Calculated properties

the gas-phase dissociative ionization e⁻ + W(NtBu)2 → W(NtBu) + NtBu⁺ (rearranged) + 2 e⁻
functional: B2GP-PLYP-D3(BJ)//ωB97X-D3(BJ)
remark: not checked against measurements; spin-contaminated
thermochemical threshold energy at 0 K: 11.72 eV

Ni9Ti2Zr in R-3m, crystal structure from r2SCAN
functional: HSE06
mean Fermi velocity: 4.70 ×10⁵ m/s

Ge–Si bond cleavage in Ge(SiH3)(OH)2-SiH3 (a cluster model of SiGe) by F⁻ in aqueous solution, 3 extra explicit H2O, [etchant] = 1 M, associative pathway
functional: ωB97M-V/C-PCM//B3LYP-D4
remark: this method missed its lab check
Gibbs energy of the reactant complex relative to the separated reactants (25 °C): 18.7 kJ/mol
Gibbs energy of the first transition state relative to the separated reactants (Ge-F forms, 25 °C): 39.6 kJ/mol
Gibbs energy of the first intermediate relative to the separated reactants (adduct, 25 °C): 27.3 kJ/mol
Gibbs energy of the second transition state relative to the separated reactants (Ge-Si breaks, 25 °C): 112.1 kJ/mol
Gibbs energy of the second intermediate relative to the separated reactants (with the bond broken and a new group on the center, 25 °C): 104.9 kJ/mol
Gibbs energy of the third transition state relative to the separated reactants (H transfer, 25 °C): 113.2 kJ/mol

second intermediate formed during Si–N scission of Si(NH2)3-NHSiH3 (Si3N4 cluster model) by aqueous H2SO4, 3 further explicit waters, etchant at 1 mol/L, its parts already together, associative path; at this point: adduct
functional: B3LYP-D4/C-PCM
Si-N distance (bond to the leaving group): 1.728 Å
Si-O distance (new bond): 1.652 Å
angle between the new bond and the bond to the leaving group: 121 degrees

reaction cyclo[CH2CHCHCHCHCH]* → C6H6* + H* on Al-terminated γ-TiAl(110)
functional: harmonic transition-state theory on rev-vdW-DF2
remark: this method missed its lab check on barriers
log10 of the forward rate constant in s⁻¹ (200 °C): 7.3
log10 of the forward rate constant in s⁻¹ (300 °C): 8.3
log10 of the forward rate constant in s⁻¹ (400 °C): 9.1
log10 of the backward rate constant in s⁻¹ (300 °C, per site at unit coverages): -0.9

hydroxylated α-quartz SiO2(0001) with 9.7 geminal silanols per nm², etch step (*O)2Si(OH)2 + HF(g) → (*O)SiF(OH)2 + *OH (HF breaking the Si-O back bond), 1.44 nm^2 surface supercell
functional: transition-state theory on ωB97M-V//r2SCAN+rVV10
remark: r2SCAN+rVV10 missed its lab check on barriers
log10 of the rate of crossing the barrier in s⁻¹ (from the gas at 1 Torr, per free site, 25 °C): -17.0
log10 of the rate of crossing the barrier in s⁻¹ (from the gas at 1 Torr, per free site, 250 °C): -8.7
log10 of the rate of crossing the barrier in s⁻¹ (from the gas at 1 Torr, per free site, 600 °C): -4.2
log10 of the rate constant of crossing the barrier in s⁻¹ (from the adsorbed state, 25 °C): -13.7
log10 of the rate constant of crossing the barrier in s⁻¹ (from the adsorbed state, 250 °C): -2.4
log10 of the rate constant of crossing the barrier in s⁻¹ (from the adsorbed state, 600 °C): 3.6

c-elemental silicon, Mo on a lattice site (Mo_Si), charge -1, spin 1/2, about D2d symmetry, nucleus: Si with 4 Si at 2.35 to 2.36 Å, 5.94 Å from the atom with the most spin, mean of 4 alike
functional: r2SCAN on HSE06 geometries
remark: the isotropic part lacks core polarization
isotropic ²⁹Si hyperfine coupling a: -1.56 MHz
axial ²⁹Si hyperfine coupling b (A∥ = a + 2b): -0.45 MHz

CH3CH(CH3)OH* dissociation to CH3CH(CH2)OH* + H* at the (111) surface of iridium
functional: rev-vdW-DF2
remark: not checked against measurements
reaction energy (each species adsorbed separately): -0.21 eV

tantalum monocarbide (TaC) in Fm-3m, interstitial Pt atom (Pt_i)
functional: r2SCAN
remark: not checked against measurements; it pushes an atom of C off its site
solution energy (against bulk Pt): 8.72 eV

La2H5 in I41/amd, r2SCAN structure
functional: LAK + Boltzmann transport with a constant mean free path
remark: not checked against measurements
transverse orbital magnetoresistance Δρ/ρ (averaged over three axes, with field times mean free path at 100 T nm): 1.1 %
transverse orbital magnetoresistance Δρ/ρ (averaged over three axes, with field times mean free path at 1000 T nm): 33 %
longitudinal orbital magnetoresistance Δρ/ρ (averaged over three axes, with field times mean free path at 100 T nm): 0.25 %
longitudinal orbital magnetoresistance Δρ/ρ (averaged over three axes, with field times mean free path at 1000 T nm): 7.2 %

equilibrium in water between reactants [Cu(H2O)4]⁺ + C2H3N and products [Cu(C2H3N)(H2O)3]⁺ + H2O, ligand, in any protonation state: acetonitrile
functional: PBE0-D3(BJ)/SMD//B3LYP-D4 with no outer waters
remark: the same calculation in ωB97M-V/SMD missed its lab check; the method's mean absolute error on like measurements is 8.8 log units
log10 of the binding constant at 25 °C: 5.5

first transition state in the aqueous cleavage of the Si-N bond of Si(NHSiH3)2F-NHSiH3 (a cluster model of silicon nitride) by HO2⁻ (keeping its O-O bond), 3 further explicit waters, etchant at 1 mol/L, associative path; at this point: Si-O forms
functional: B3LYP-D4/C-PCM
Si-N distance (bond to the leaving group): 1.700 Å
magnitude of the imaginary frequency: 36 cm-1
Si-O distance (forming bond): 2.918 Å
angle between the forming bond and the bond to the leaving group: 73 degrees